First-principles data

Compound, System, Theory, Remark, Result
hydrogenated a-SiCN containing 39 atom % H (Si₃₆N₂₂C₂₈H₅₄ supercell), "reaction Si-H + H2 → Si-H + H2 of one molecule with one Si-H bond, cleavage of one 1.46 Å bond chosen for a low-lying product, between an attacked Si bonded to 1 H and 3 N and a leaving H bonded to 1 Si", rev-vdW-DF2 on r2SCAN+rVV10 geometries, "the same calculation in r2SCAN+rVV10 missed its lab check on reaction energies; the glass is a bond-switching model; an exchange, so it measures only a rearrangement of the glass", "reaction energy (relative to the gas-phase molecule and pristine glass, by-product in the gas phase, negative if exothermic) -0.45 eV"
wurtzite-structure AlN with an overall cation-site B fraction of 25% and the dopants filling adjacent cation layers along c in turn, "no external stress, supercell composition Al₃₆B₁₂N₄₈, one polar domain", LDA, the same calculation in r2SCAN+rVV10 missed its lab check, "d33 5.1 pm/V; d31 -2.4 pm/V; d15 -4.0 pm/V; effective d33,f of a film clamped by its substrate, along c 3.66 pm/V"
Ge, "complex of substitutional arsenic and substitutional aluminum, at the measured lattice, charge 0, atom: Ge with 1 Al at 2.44 Å and 3 Ge at 2.44 to 2.45 Å, 2.4 Å from the defect", HSE06 ΔSCF on r2SCAN geometries, such values missed their lab check; one k-point can split like atoms by about 0.3 eV, Ge 2p core-electron binding energy shift (ΔCEBE) relative to the pristine lattice -0.39 eV
"lone Au atom adsorbed on Cl-covered Si(100)-2×1 (two Cl per dimer, one on each Si atom)", -, r2SCAN+rVV10, "this method missed its lab check on barriers; it lies within the top layers, so is no ordinary adatom; may depend on the cell and k-mesh", "activation energy for surface diffusion by hopping, second-lowest-barrier direction 0.866 eV"
[B(HO₂)₂(OH)₂]- (solvent: water), "tetrahedral, singlet, ligand bound by 2 O, protonated at O ×2; ligand, in any protonation state: peroxide", B3LYP-D4/C-PCM with no outer waters, -, O–H bond length for the most positively charged H 0.974 Å; zero-point vibrational energy 175.8 kJ mol⁻¹; coordination number of the B center 4
free pair of neutral beryllium and platinum atoms, "lowest electronic state obtained, classical binary collision, repulsive part of the potential only, energy in the centre-of-mass frame", scalar-relativistic MP2, not checked against measurements, transport cross-section σ_tr at E = 100 eV 2.40 Å²; transport cross-section σ_tr at E = 300 eV 1.37 Å²; transport cross-section σ_tr at E = 1000 eV 0.643 Å²; transport cross-section σ_tr at E = 3000 eV 0.286 Å²
Mo(NtBu)2(NMe2)2 adsorbed on β-Si3N4(0001) with 6.0 NH2 and 6.0 NH per nm², "molecular adsorption, coverage 0.67 nm⁻²", rev-vdW-DF2//r2SCAN+rVV10, not checked against measurements, "adsorption energy, defined as E(adsorbate/surface) − E(surface) − E(free adsorbate) -0.68 eV"
gaseous Sn(hmds)2⁻, "doublet, anion of: bis(bis(trimethylsilyl)amido)tin", ωB97X-D3(BJ), -, centre-to-ligand Sn–N distance 2.186 Å; N–Sn–N angle 97 degrees